Calculated properties

monoclinic S2 Se2 V1 W1 [#8] / r2SCAN+rVV10 / D_calc: 6.710 g/cm^3 / mean NN distance: 2.399 Å / unit-cell edge length a: 12.51 Å / b-axis length: 3.245 Å / unit-cell edge length c: 5.619 Å / cell angle beta (conventional cell): 97.54 °
orthorhombic B4 In1 N3 P2 [#44] / PBEsol / D_calc: 4.380 g/cm^3 / mean NN distance: 1.733 Å / unit-cell edge length a: 3.053 Å / b-axis length: 15.09 Å / unit-cell edge length c: 4.313 Å / mean distance between the indium site and the 2 closest atoms: 2.062 Å
monoclinic Al2 Ca3 Ga1 La3 Si3 [#5] / r²SCAN / D_calc: 3.875 g/cm^3 / mean NN distance: 2.866 Å / unit-cell edge length a: 9.417 Å / b-axis length: 11.28 Å / unit-cell edge length c: 6.160 Å / cell angle beta (conventional cell): 102.7 °
monoclinic Ba2 Ca1 O5 Sr2 [#8] / r²SCAN / D_calc: 5.212 g/cm^3 / mean NN distance: 2.502 Å / unit-cell edge length a: 11.71 Å / b-axis length: 5.274 Å / unit-cell edge length c: 8.294 Å / cell angle beta (conventional cell): 134.8 °
Ti2TaAl3 [Cmmm] / r²SCAN / D_calc: 6.127 g/cm^3 / mean NN distance: 2.805 Å / unit-cell edge length a: 3.984 Å / b-axis length: 11.91 Å / unit-cell edge length c: 4.087 Å / mean distance between the tantalum site and the 12 closest atoms: 2.838 Å
orthorhombic Cu1 Pd2 V1 [#22] / r²SCAN / D_calc: 9.881 g/cm^3 / mean NN distance: 2.620 Å / mean Pd–neighbor distance (12 nearest neighbors): 2.692 Å / mean Cu–neighbor distance (12 nearest neighbors): 2.692 Å
tetragonal Ca1 Lu1 Zn1 [#107] / r²SCAN / D_calc: 5.812 g/cm^3 / mean NN distance: 3.023 Å / unit-cell edge length a: 3.533 Å / unit-cell edge length c: 12.84 Å / mean distance between the lutetium site and the 4 closest atoms: 2.941 Å
tetragonal La1 P1 Sc1 [#139] / r²SCAN / D_calc: 5.018 g/cm^3 / mean NN distance: 2.922 Å / unit-cell edge length a: 4.243 Å / unit-cell edge length c: 15.79 Å / mean distance between the phosphorus site and the 9 closest atoms: 3.010 Å